Calculated properties

## Y₃Ni₄Al₂ [C2/m, No. 12]
DFT (r2SCAN) results
bare Drude plasma energy: 3.67 eV
minimum unscreened ħω_p over polarizations: 2.69 eV
energy of the lowest-lying plasmon: 13.91 eV
Q_LSP (−ε′/ε″) at 633 nm: 0.23
fraction of incident sunlight absorbed by an opaque specimen: 38 %
visible transmittance T_vis at a film thickness of 10 nm: 28 %

## Y₄RuPt₃ [P4/mmm, No. 123]
DFT (r2SCAN) results
bare Drude plasma energy: 5.54 eV
minimum unscreened ħω_p over polarizations: 5.18 eV
energy of the lowest-lying plasmon: 11.41 eV
Q_LSP (−ε′/ε″) at 633 nm: 0.47
fraction of incident sunlight absorbed by an opaque specimen: 38 %
visible transmittance T_vis at a film thickness of 10 nm: 38 %

## Y3Cu4Au2 [C2/m]
DFT (r2SCAN) results
bare Drude plasma energy: 5.08 eV
minimum unscreened ħω_p over polarizations: 4.03 eV
energy of the lowest-lying plasmon: 11.98 eV
Q_LSP (−ε′/ε″) at 633 nm: 1.4
fraction of incident sunlight absorbed by an opaque specimen: 30 %
visible transmittance T_vis at a film thickness of 10 nm: 48 %

## SrNiCuAl₅ [Imm2, No. 44]
DFT (r2SCAN) results
bare Drude plasma energy: 5.14 eV
minimum unscreened ħω_p over polarizations: 4.60 eV
energy of the lowest-lying plasmon: 14.27 eV
fraction of incident sunlight absorbed by an opaque specimen: 40 %
visible transmittance T_vis at a film thickness of 10 nm: 16 %
hyperbolic window width: 0.00 eV

## PdPtAu₄ [Amm2, No. 38]
DFT (r2SCAN) results
bare Drude plasma energy: 6.42 eV
minimum unscreened ħω_p over polarizations: 6.12 eV
energy of the lowest-lying plasmon: 22.80 eV
Q_LSP (−ε′/ε″) at 633 nm: 0.52
fraction of incident sunlight absorbed by an opaque specimen: 34 %
visible transmittance T_vis at a film thickness of 10 nm: 30 %

## Sr₂PtAuP₂ [P6̄m2, No. 187]
DFT (r2SCAN) results
bare Drude plasma energy: 3.90 eV
minimum unscreened ħω_p over polarizations: 0.30 eV
energy of the lowest-lying plasmon: 13.87 eV
fraction of incident sunlight absorbed by an opaque specimen: 56 %
visible transmittance T_vis at a film thickness of 10 nm: 45 %
hyperbolic window width: 0.43 eV

## Ti2Rh3Ir3 [Pm]
DFT (r2SCAN) results
bare Drude plasma energy: 4.74 eV
minimum unscreened ħω_p over polarizations: 4.60 eV
energy of the lowest-lying plasmon: 10.80 eV
fraction of incident sunlight absorbed by an opaque specimen: 37 %
visible transmittance T_vis at a film thickness of 10 nm: 9 %
hyperbolic window width: 0.00 eV

## SrRu2Ge3 [Cmcm]
DFT (r2SCAN) results
bare Drude plasma energy: 3.76 eV
minimum unscreened ħω_p over polarizations: 3.57 eV
energy of the lowest-lying plasmon: 16.84 eV
Q_LSP (−ε′/ε″) at 633 nm: 0.16
fraction of incident sunlight absorbed by an opaque specimen: 45 %
visible transmittance T_vis at a film thickness of 10 nm: 36 %

## Sr2Pd5As4 [Fmmm]
DFT (r2SCAN) results
bare Drude plasma energy: 2.76 eV
minimum unscreened ħω_p over polarizations: 2.42 eV
energy of the lowest-lying plasmon: 12.30 eV
Q_LSP (−ε′/ε″) at 633 nm: 0.04
fraction of incident sunlight absorbed by an opaque specimen: 48 %
visible transmittance T_vis at a film thickness of 10 nm: 36 %

## CaPt₂O₄ [P4₂/mmc, No. 131]
DFT (r2SCAN) results
bare Drude plasma energy: 2.99 eV
minimum unscreened ħω_p over polarizations: 2.40 eV
energy of the lowest-lying plasmon: 2.56 eV
transparency window width above the plasmon energy: 0.05 eV
Q_LSP (−ε′/ε″) at 633 nm: 0.54
fraction of incident sunlight absorbed by an opaque specimen: 45 %

## TaNi₂Te₂S [P2₁/m, No. 11]
r2SCAN+rVV10 results
bare Drude plasma energy: 1.86 eV
minimum unscreened ħω_p over polarizations: 1.27 eV
energy of the lowest-lying plasmon: 19.24 eV
fraction of incident sunlight absorbed by an opaque specimen: 60 %
visible transmittance T_vis at a film thickness of 10 nm: 34 %
hyperbolic window width: 0.00 eV

## Ba₃Au₄Zn₂In₂ [P3̄m1, No. 164]
DFT (r2SCAN) results
bare Drude plasma energy: 3.71 eV
minimum unscreened ħω_p over polarizations: 2.26 eV
energy of the lowest-lying plasmon: 7.56 eV
Q_LSP (−ε′/ε″) at 633 nm: 0.51
fraction of incident sunlight absorbed by an opaque specimen: 39 %
visible transmittance T_vis at a film thickness of 10 nm: 36 %

## LaPtAu [Pmma]
DFT (r2SCAN) results
bare Drude plasma energy: 3.30 eV
minimum unscreened ħω_p over polarizations: 3.23 eV
energy of the lowest-lying plasmon: 11.36 eV
Q_LSP (−ε′/ε″) at 633 nm: 0.01
fraction of incident sunlight absorbed by an opaque specimen: 47 %
visible transmittance T_vis at a film thickness of 10 nm: 35 %

## Mg2Co3Ga [P63/mmc]
DFT (r2SCAN) results
bare Drude plasma energy: 3.13 eV
minimum unscreened ħω_p over polarizations: 3.03 eV
energy of the lowest-lying plasmon: 14.96 eV
Q_LSP (−ε′/ε″) at 633 nm: 0.37
fraction of incident sunlight absorbed by an opaque specimen: 37 %
visible transmittance T_vis at a film thickness of 10 nm: 28 %

## Pt₉In₂Sb [P4/mmm, No. 123]
DFT (r2SCAN) results
bare Drude plasma energy: 2.54 eV
minimum unscreened ħω_p over polarizations: 2.47 eV
energy of the lowest-lying plasmon: 22.36 eV
fraction of incident sunlight absorbed by an opaque specimen: 39 %
visible transmittance T_vis at a film thickness of 10 nm: 11 %
hyperbolic window width: 0.00 eV

## LaRhGeSi [P2₁/m, No. 11]
DFT (r2SCAN) results
bare Drude plasma energy: 2.78 eV
energy of the lowest-lying plasmon: 15.56 eV
fraction of incident sunlight absorbed by an opaque specimen: 49 %
visible transmittance T_vis at a film thickness of 10 nm: 28 %
hyperbolic window width: 0.00 eV
avg. Im ε_inter for λ from 800 to 2500 nm: 27